gallium(III) nitride, S incorporated on the N sublattice paired with a N vacancy (S_{N}–V_{N}), charge +1, spin 1/2, about C1 symmetry, nucleus: S with 4 Ga at 2.26 to 2.34 Å, part of the defect, 3.61 Å from the atom with the most spin; DD-PBE0 on HSE06 geometries; ³³S nuclear quadrupole coupling constant -3.41 MHz; ∫(ρ↑ − ρ↓) dV over the atom's Voronoi cell 0.001 electrons
elemental silicon, S at a substitutional site (S_{Si}), charge +1, spin 1/2, about Td symmetry, nucleus: S with 4 Si at 2.44 Å, part of the defect, 2.44 Å from the atom with the most spin; r2SCAN on HSE06 geometries; ³³S nuclear quadrupole coupling constant 0.00 MHz; ∫(ρ↑ − ρ↓) dV over the atom's Voronoi cell 0.037 electrons